Calculated properties

HSE run on anatase TiO2, Co atom occupying a Ti lattice site (CoTi), charge +2, spin 3/2, about C1 symmetry, nucleus: Co with 6 O at 1.76 to 1.93 Å, part of the defect and with the most spin (remark: transition-metal guests' couplings missed their lab check; a lower, rearranged state exists; the orbital term is left out, and may be large) finished: cobalt-59 hyperfine interaction tensor eigenvalue closest to zero = -3.83 MHz, ⁵⁹Co principal A value (middle by magnitude) = -52.9 MHz, largest-magnitude principal value of the ⁵⁹Co hyperfine tensor = -168 MHz, core-polarisation part of A_iso(⁵⁹Co) = -80.8 MHz